Calculated properties

Rh3SnB (P4/mbm) was studied in r²SCAN, where its electrons per atom (filled shells, B 2p) equals 2.3 and its band centre from the Fermi level (filled shells, B 2p) equals -4.79 eV.
monoclinic LaAg2TeO6 (P21/c) was studied in r²SCAN, where its electrons per atom (filled shells, Te 5s) equals 0.7, its band centre from the Fermi level (filled shells, Te 5s) equals -9.74 eV, its electrons per atom (filled shells, Te 5p) equals 1.2, its band centre from the Fermi level (filled shells, Te 5p) equals -5.95 eV, its electrons per atom (filled shells, O 2p) equals 4.9 and its band centre from the Fermi level (filled shells, O 2p) equals -3.11 eV.
hexagonal Ti6CP2 (P-62m) was studied in r²SCAN, where its electrons per atom (filled shells, Ti 3d) equals 3.0, its band centre from the Fermi level (filled shells, Ti 3d) equals -2.11 eV, its electrons per atom (filled shells, C 2p) equals 3.4, its band centre from the Fermi level (filled shells, C 2p) equals -3.91 eV, its electrons per atom (filled shells, P 3p) equals 3.9 and its band centre from the Fermi level (filled shells, P 3p) equals -4.62 eV.
AcRhRuO6 (P312) was studied in r²SCAN, where its electrons per atom (filled shells, Rh 4d) equals 7.0, its band centre from the Fermi level (filled shells, Rh 4d) equals -3.34 eV, its electrons per atom (filled shells, Ac 6d) equals 0.9, its band centre from the Fermi level (filled shells, Ac 6d) equals -4.27 eV, its electrons per atom (filled shells, Ac 5f) equals 0.4 and its band centre from the Fermi level (filled shells, Ac 5f) equals -3.62 eV.
Within r²SCAN, Sr3Zn8In3 (Immm) is found to have an electrons per atom (filled shells, Zn 3d) of 10, a band centre from the Fermi level (filled shells, Zn 3d) of -7.44 eV, an electrons per atom (filled shells, In 5s) of 1.4, a band centre from the Fermi level (filled shells, In 5s) of -5.44 eV, an electrons per atom (filled shells, In 5p) of 2.9 and a band centre from the Fermi level (filled shells, In 5p) of -2.61 eV.
monoclinic Y2V4Si3C3 (C2/c) was studied in r²SCAN, where its electrons per atom (filled shells, Y 4d) equals 2.3, its electrons per atom (filled shells, V 3d) equals 3.9, its band centre from the Fermi level (filled shells, V 3d) equals -2.50 eV, its electrons per atom (filled shells, Si 3p) equals 2.9, its electrons per atom (filled shells, C 2p) equals 3.2 and its band centre from the Fermi level (filled shells, C 2p) equals -3.83 eV.
ScRh2Sn (P4/mmm) was studied in r²SCAN, where its electrons per atom (filled shells, Sc 3d) equals 1.8, its band centre from the Fermi level (filled shells, Sc 3d) equals -3.21 eV, its electrons per atom (filled shells, Rh 4d) equals 8.5, its band centre from the Fermi level (filled shells, Rh 4d) equals -3.08 eV, its electrons per atom (filled shells, Sn 5s) equals 1.3 and its band centre from the Fermi level (filled shells, Sn 5s) equals -8.87 eV.
Within r²SCAN, monoclinic KNaBe2F6 (C2/c) is found to have an electrons per atom (filled shells, K 3p) of 6.0, a band centre from the valence band top (filled shells, K 3p) of -9.10 eV, an electrons per atom (filled shells, F 2p) of 5.7 and a band centre from the valence band top (filled shells, F 2p) of -1.50 eV.
Within r²SCAN, Y3In11 (Immm) is found to have an electrons per atom (filled shells, Y 4d) of 2.1, a band centre from the Fermi level (filled shells, Y 4d) of -2.11 eV, an electrons per atom (filled shells, In 5s) of 1.1, a band centre from the Fermi level (filled shells, In 5s) of -5.74 eV, an electrons per atom (filled shells, In 5p) of 2.0 and a band centre from the Fermi level (filled shells, In 5p) of -3.51 eV.
hexagonal Y2TaB6 (P6/mmm) was studied in r²SCAN, where its electrons per atom (filled shells, Y 4d) equals 2.1, its band centre from the Fermi level (filled shells, Y 4d) equals -3.45 eV, its electrons per atom (filled shells, Ta 5d) equals 3.7, its band centre from the Fermi level (filled shells, Ta 5d) equals -2.94 eV, its electrons per atom (filled shells, B 2p) equals 2.4 and its band centre from the Fermi level (filled shells, B 2p) equals -3.98 eV.
monoclinic Ti3Zn4Ga2 (C2/m) was studied in r²SCAN, where its electrons per atom (filled shells, Ga 4p) equals 3.2 and its band centre from the Fermi level (filled shells, Ga 4p) equals -3.15 eV.
Within r²SCAN, tetragonal La3MgAg2 (P4/mmm) is found to have an electrons per atom (filled shells, La 5d) of 2.4, a band centre from the Fermi level (filled shells, La 5d) of -1.39 eV, an electrons per atom (filled shells, La 4f) of 0.1, a band centre from the Fermi level (filled shells, La 4f) of -1.13 eV, an electrons per atom (filled shells, Ag 4d) of 9.7 and a band centre from the Fermi level (filled shells, Ag 4d) of -5.01 eV.
orthorhombic K3Sm(BO3)2 (Pnma) was studied in r²SCAN, where its electrons per atom (filled shells, O 2p) equals 5.0 and its band centre from the valence band top (filled shells, O 2p) equals -2.49 eV.
Within r²SCAN+rVV10, tetragonal La2YMgN (P4/mmm) is found to have an electrons per atom (filled shells, N 2p) of 4.0 and a band centre from the Fermi level (filled shells, N 2p) of -3.07 eV.
monoclinic Ca3Pa2MgP6 (C2/m) was studied in r²SCAN, where its electrons per atom (filled shells, Pa 6d) equals 3.0, its electrons per atom (filled shells, Pa 5f) equals 1.6, its band centre from the valence band top (filled shells, Pa 5f) equals -0.62 eV, its electrons per atom (filled shells, P 3p) equals 4.2 and its band centre from the valence band top (filled shells, P 3p) equals -1.27 eV.
monoclinic MgPt4P6 (C2/c) was studied in r²SCAN, where its electrons per atom (filled shells, Pt 5d) equals 8.8, its band centre from the Fermi level (filled shells, Pt 5d) equals -3.95 eV, its electrons per atom (filled shells, P 3p) equals 3.6 and its band centre from the Fermi level (filled shells, P 3p) equals -4.13 eV.